First-principles data

Task: estimate the scalar-relativistic r2SCAN result for an isolated system of one neutral selenium atom and one neutral zirconium atom (lowest electronic state found, spin-unrestricted).
Answer: expectation value of S² (1.3 Å apart) 6.01, expectation value of S² (1.4 Å apart) 6.01, expectation value of S² (1.5 Å apart) 2.01, expectation value of S² (1.6 Å apart) 2.01, expectation value of S² (1.8 Å apart) 2.01 and expectation value of S² (2 Å apart) 2.01

Q: What does r2SCAN+rVV10//rev-vdW-DF2 give for the dissociation of SiH₃N(C(CH₃)(NCH₃))(CH₃)* into Me-amd* and SiH₃* on the Ni-terminated δ-Ni₂Si(100) surface (axes b < a < c) (Me-amd: N,N'-dimethylacetamidinate) (remark: not checked against measurements)?
A: The reaction energy (each species adsorbed separately) is -0.54 eV.

Q: What does rev-vdW-DF2//r2SCAN+rVV10 give for the reaction Pb (adatom) + Si (top layer) → Pb (top layer) + Si (adatom) (an adatom's exchange into the top layer) on clean Si(001)-2×1, strained by +3.0% in its plane (2.51 nm² cell) (remark: not checked against measurements)?
A: The reaction energy is 0.30 eV.

Q: What does ωB97M-V/SMD//B3LYP-D4 give for the reaction of HBr with Ga(OH)₂(H₂O)–AsH₂ (model compound for GaAs) that cleaves the Ga–As linkage in aqueous solution (3 further explicit waters, etchant at 1 mol/L, its parts already together, a path on which the metal first binds the new group) (remark: this method missed its lab check; includes the metal's uptake of water; the metal may hold too few waters)?
A: The electronic energy of the product complex relative to the separated reactants is -79.8 kJ/mol.

Task: estimate the rev-vdW-DF2//r2SCAN+rVV10 result for the reaction Zn* + F* + HCl(g) → ZnCl* + HF(g) at a top Zn atom (originally bonded to 5 F) on ZnF₂(110) surface (1.65 nm² cell) (remark: not checked against measurements).
Answer: reaction energy of the ligand's uptake -0.29 eV

Task: estimate the rev-vdW-DF2//r2SCAN+rVV10 result for the reaction [C2H3O2]* + HfCpCl3 → Cl* + [C2H3O2]Hf(C5H5)Cl2 (HfCpCl3 = trichloro(cyclopentadienyl)hafnium) at a full inhibitor layer of acetic acid (bound by AcOH + NH2* → C2H3O2* + NH3; 4.3 per nm²) on a-Si₃N₄ slab terminated by NH₂ (4.3 nm⁻²) and NH (4.3 nm⁻²) (1.16 nm² cell) (remark: not checked against measurements; its edge-sharing tetrahedra may be unusually reactive; one patch of a glass that a learned potential made; the slab has a lower form).
Answer: reaction energy (from the separated reactants to the separated products) 0.21 eV

Q: What does r2SCAN+rVV10 give for a polar o-phase (Pca21) HfO₂ (001) film with 6 layers of metal ions and vacuum on both sides (polar axis c, 1×2 cell, with 2 × (OH⁻ added on the positive face and H⁺ added on the negative face), doped with 1 N for O and 1 F for O per 52 Å² cell, dopants in the outermost cation layer at the polarization's positive face) (remark: not checked against measurements; includes a lasting rearrangement of the host; sensitive to the arrangement of H; the k-mesh can miss a band edge)?
A: The ionisation energy (polarization's positive face) is 6.66 eV, the ionisation energy (polarization's negative face) is 5.83 eV, the electron affinity (polarization's positive face) is 2.68 eV, the electron affinity (polarization's negative face) is 1.85 eV and the calculated band gap (counting any surface states) is 4.0 eV.

Task: estimate the rev-vdW-DF2 result for loss of the CH₂C(CH)CH₂ ligand from adsorbed Ru(CH₂C(CH)CH₂)(CO)₃, giving Ru(CO)₃* + CH₂C(CH)CH₂*, on Ru(0001) (remark: this method missed its lab check; a ligand is bound by another atom than usual; only an estimate, as no saddle converged).
Answer: activation barrier from the adsorbed reactant 0.51 eV

Task: estimate the optB88-vdW//rev-vdW-DF2 result for SiCl₂SiCl₃ on Si-terminated C54 TiSi₂(111) with 8.8 preadsorbed Si atoms per nm² (1.36 nm² cell) (remark: the same calculation in rev-vdW-DF2 missed its lab check on clean surfaces).
Answer: formation energy (against HCl(g), SiH4(g) and H2(g)) -5.19 eV and change in adsorption energy from the clean surface (positive if weaker) 0.16 eV

Q: What does PBEsol + non-self-consistent spin-orbit coupling on rescaled r2SCAN geometries give for a free-standing [001] nanowire (d = 0.62 nm) of orthorhombic platinum silicide (PtSi) in Pnma (12 atoms per repeat, as Pt6Si6) (remark: partly reconstructed from the ideal cut)?
A: The density of states at the Fermi level (broadened, with the Fermi level inside its gap) is 0.125 states/(eV atom).

Q: What does HSE06 on r2SCAN geometries give for a Zn atom (bonded to 5 O; 2.60 Å from the defect) at interstitial H (charge +1; as a hydroxyl; nearest metals Zn at 2.5 Å, Zn at 2.6 Å, In at 2.7 Å, Zn at 2.9 Å and Zn at 3.0 Å) in amorphous phase of InGaZnO₄ (3 K/ps quench) (remark: such values missed their lab check; a learned potential made the glass)?
A: The quadrupole coupling C_Q of ⁶⁷Zn is 7.5 MHz.

Task: estimate the ωB97M-V//r2SCAN+rVV10 result for 2,4-dimethyl-1,3-pentadiene adsorbed on α-cristobalite SiO2(101) with 4.9 single silanols per nm² (coverage 0.61 per nm², intact) (remark: the same calculation in r2SCAN+rVV10 missed its lab check).
Answer: adsorption energy (negative if bound) -0.69 eV

Task: estimate the RPBE//rev-vdW-DF2 result for the bond-breaking step that turns adsorbed Al(C₂H₅)₂F into adsorbed Al(C₂H₅)₂ plus fluorine adatom on Al/Ni-terminated NiAl(110).
Answer: activation barrier from the adsorbed reactant 0.44 eV and energy of the transition state relative to the gas-phase reactant 0.02 eV

Task: estimate the scalar-relativistic PBE0 result for an isolated system of one neutral iron atom and one neutral thallium atom (lowest electronic state found, head-on collision, by centre-of-mass energy) (remark: not checked against measurements; lacks spin-orbit coupling, which matters here).
Answer: distance of closest approach (at 1 eV) 2.048 Å, distance of closest approach (at 3 eV) 1.913 Å, distance of closest approach (at 10 eV) 1.686 Å, distance of closest approach (at 30 eV) 1.435 Å and distance of closest approach (at 100 eV) 1.141 Å

Q: What does HSE06 on r2SCAN+rVV10 geometries give for substitutional W_Hf defect at the (010) 180° domain wall of Pca2_1 HfO₂ (with the tetragonal pattern reversed and the polar layers in register, which is locally Pbca, charge +2, defect at (0, 0, 0) of the non-polar parent's cell, one defect per 53 Å² of wall) (remark: not checked against measurements; uncorrected for its images' field, which can attract the wall)?
A: The binding energy to the wall (positive if they attract) is -0.010 eV and the size of its energy difference between the two domains is 0.001 eV.

Q: What does PBE0-D3(BJ)//ωB97X-D3(BJ) give for the gas-phase electron-impact dissociative ionization HONO + e⁻ → O⁺ + N(OH) + 2e⁻ (parent molecule: nitrous acid)?
A: The thermochemical threshold energy at 0 K is 19.17 eV.

Q: What does PBEsol give for the Σ = 99 (557) symmetric [1-10] tilt boundary in fcc Au (remark: not checked against measurements; a lower structure may exist; the work of separation may be too high; may depend on the cell's size)?
A: The work of separation is 1.79 J/m².

Task: estimate the HSE06 on r2SCAN geometries result for an H atom (neighbours Ga at 1.52 Å (which has 3 O), Zn at 2.23 Å (4 O); nearest O at 2.11 and 2.54 Å) at interstitial H (charge -1; as H on metal; nearest metals Ga at 1.5 Å, Zn at 2.2 Å, Zn at 2.3 Å, Zn at 2.9 Å and Zn at 3.4 Å) in Ga-Zn-O in the amorphous phase (Ga:Zn at. ratio 1:2) (remark: such values missed their lab check, which had only other elements; a learned potential made the glass; usually not the lowest form at this charge).
Answer: quadrupole coupling C_Q of ²H 0.079 MHz and field-gradient asymmetry η 0.09

Task: estimate the ωB97M-V/C-PCM//B3LYP-D4 result for the aqueous cleavage of the Si-Br bond of Si(SiH3)3-Br (a cluster model of silicon after a halogen's etch) by H3PO4 (3 further explicit waters, etchant at 1 mol/L, associative path) (remark: this method missed its lab check; rough, as its top isn't a saddle).
Answer: Gibbs energy barrier at 25 °C (largest rise from the reactants or any minimum reached first) 32.2 kJ/mol and log10 of the Eyring rate per bond in s⁻¹ (25 °C, 1 mol/L of etchant) 7.1

Q: What does rev-vdW-DF2 give for substitutional Mo on one Si site 5.6 Å below the Si-terminated ZrSi₂(021) surface (axes c < a < b, Mo relaxes off the site)?
A: The height of Mo above the clean surface's top atoms is -5.92 Å, the displacement of Mo from the lattice site is 0.83 Å, the distance from Mo to the nearest Si is 2.67 Å, the distance from Mo to the nearest Zr is 2.73 Å, the Bader charge of Mo is -0.15 e and the largest displacement of a host atom is 0.43 Å.

Task: estimate the a collision-limit estimate on PBE0-D3(BJ) result for the gas-phase reaction MoO2Cl2(SMe2) → MoO2Cl2 + Me2S (remark: not checked against measurements).
Answer: log10 of an upper bound on the high-pressure rate constant in s⁻¹ (200 °C) 11.8 and log10 of an upper bound on the high-pressure rate constant in s⁻¹ (300 °C) 12.9

Task: estimate the rev-vdW-DF2 result for CH₃CH on Co/Si-terminated CoSi₂(110).
Answer: net Bader charge on the adsorbate -1.17 e, work function change on adsorption (one adsorbate per 1.21 nm²) -0.24 eV and highest harmonic wavenumber of the adsorbate 2993 cm-1

Task: estimate the B2GP-PLYP-D3(BJ)//ωB97X-D3(BJ) result for the gas-phase dissociative electron attachment e⁻ + SnMe2(NH2)2 → SnMe2(NH2)⁻ + NH2 (remark: not checked against measurements).
Answer: thermochemical threshold energy at 0 K 1.55 eV

Task: estimate the PBE0-D3(BJ)//ωB97X-D3(BJ) result for gaseous RhHCl2.
Answer: energy of the singlet relative to the triplet 18.5 kJ/mol